First-principles data

Q: What does DFT (LDA) give for Ag8CuNi (space group Cmmm) (+3% biaxial strain in the (001) plane) (remark: doubtful)?
A: The density of states N(E) averaged over approximately E_F ± 0.2 eV is 0.305 states/eV per atom.

Task: estimate the DFT-r2SCAN result for tetragonal Sn₂PbSi (space group I4̄2d) (-1% uniaxial strain along [110]).
Answer: density of states N(E) averaged over approximately E_F ± 0.2 eV 0.042 states/eV per atom, elastic strain energy 0.687 meV per atom and stress along the uniaxial loading direction (positive for tension) -0.701 GPa

Task: estimate the OFR2 result for tetragonal Sc₃Zn (space group I4/mmm).
Answer: density of states N(E) averaged over approximately E_F ± 0.2 eV 1.635 states/eV per atom and average electron speed at the Fermi level 1.679 10⁵ m/s

Task: estimate the DFT-PBEsol result for RuPt (space group P4/mmm) (on the lattice of FePt).
Answer: density of states N(E) averaged over approximately E_F ± 0.2 eV 1.234 states/eV per atom and average electron speed at the Fermi level 5.307 10⁵ m/s

Q: What does OFR2 give for hexagonal Ti₂NAs (space group P6₃/mmc) (on the lattice of Ti2NP)?
A: The density of states N(E) averaged over approximately E_F ± 0.2 eV is 0.302 states/eV per atom.

Q: What does LDA (VWN) give for inverse perovskite Er₃InN?
A: The density of states N(E) averaged over approximately E_F ± 0.2 eV is 7.299 states/eV per atom, the spin polarization ratio near the Fermi energy is -95.14 % and the largest atomic spin magnetic moment is 2.514 μB.

Q: What does DFT-HSE06 give for WC-type MoN (+0.75% shear strain between [1-100] and [11-20])?
A: The density of states N(E) averaged over approximately E_F ± 0.2 eV is 0.439 states/eV per atom, the average electron speed at the Fermi level is 7.768 10⁵ m/s, the elastic strain energy is 0.424 meV per atom and the τ_shear is 1.844 GPa.

Task: estimate the DFT-r2SCAN result for tetragonal GdZn₂Al₂ (space group I4/mmm).
Answer: density of states N(E) averaged over approximately E_F ± 0.2 eV 0.248 states/eV per atom, spin polarization ratio near the Fermi energy -24.26 %, isotropic shear modulus μ (Hill approximation) 55.59 GPa, aggregate Young's modulus Y (VRH) 137.7 GPa, C11 153.9 GPa and C12 39.70 GPa

Task: estimate the PBEsol+SOC result for quaternary Heusler MnCoNiSn (-1% biaxial strain in the (001) plane).
Answer: density of states N(E) averaged over approximately E_F ± 0.2 eV 0.833 states/eV per atom, largest atomic spin magnetic moment 3.426 μB and largest orbital moment magnitude on any atom 0.054 μB

Task: estimate the DFT (LDA) result for tetragonal MgYZn₂Al (space group I4̄m2) (on the lattice of MgYZn2In).
Answer: density of states N(E) averaged over approximately E_F ± 0.2 eV 0.497 states/eV per atom

Task: estimate the rev-vdW-DF2 result for trigonal Hf₂TiS₂Se₄ (space group P3m1) (-4.5% biaxial strain in the (0001) plane, other dimensions held).
Answer: density of states N(E) averaged over approximately E_F ± 0.2 eV 0.193 states/eV per atom

Task: estimate the DFT-PBEsol result for monoclinic Ru₂RhAl (space group P2/m).
Answer: density of states N(E) averaged over approximately E_F ± 0.2 eV 1.060 states/eV per atom, average electron speed at the Fermi level 3.379 10⁵ m/s, isotropic shear modulus μ (Hill approximation) 107.8 GPa, aggregate Young's modulus Y (VRH) 284.7 GPa, polarization-averaged intraband plasma energy 6.086 eV and directionally averaged resistivity–mean free path product 6.477 10⁻¹⁶ Ω m²